When the calcium yttrium scandium sulfide CaYSc2S4 (P2/m) is calculated with r2SCAN, the B0 is 92 GPa.
When the Sc-Cu-In compound Sc6CuIn2 (P-62m) is calculated with r2SCAN, the B0 is 71 GPa.